Computed values

scalar-relativistic Hartree-Fock predicts that a free pair of neutral sodium and platinum atoms (ΔE = E_pair − ΣE_atom, lowest electronic state identified) (remark: not checked against measurements; lacks spin-orbit coupling, which matters here) has a two-body interaction energy at 1.5 Å separation of 11.52 eV, a two-body interaction energy at 1.6 Å separation of 7.648 eV, a two-body interaction energy at 1.8 Å separation of 3.388 eV, a two-body interaction energy at 2 Å separation of 1.142 eV and a two-body interaction energy at 2.2 Å separation of -0.099 eV. scalar-relativistic Hartree-Fock gives a free pair of neutral germanium and cadmium atoms (ΔE = E_pair − ΣE_atom, lowest electronic state identified) (remark: not checked against measurements; the basis may hold a barely bound electron too tightly) a two-body interaction energy at 0.35 Å separation of 6338.1 eV.